First-principles data

We ran ωB97M-V//ωB97X-D3(BJ) on gaseous Ge(iPr)Cl3 (name: trichloro(isopropyl)germane) and found that its C 2p contribution to the hole orbital after ionisation without geometry relaxation is 40 %, its Cl 3p contribution to the hole orbital after ionisation without geometry relaxation is 38 %, its H 1s contribution to the hole orbital after ionisation without geometry relaxation is 12 %, its Ge 4p contribution to the hole orbital after ionisation without geometry relaxation is 5 % and its √⟨r²⟩ of the orbital emptied upon vertical ionization is 2.3 Å.

We ran ωB97M-V//ωB97X-D3(BJ) on gaseous BMe3(OH2) (name: aquatrimethylboron) and found that its C 2p contribution to the hole orbital after ionisation without geometry relaxation is 63 %, its B 2p contribution to the hole orbital after ionisation without geometry relaxation is 15 %, its H 1s contribution to the hole orbital after ionisation without geometry relaxation is 14 % and its √⟨r²⟩ of the orbital emptied upon vertical ionization is 1.8 Å.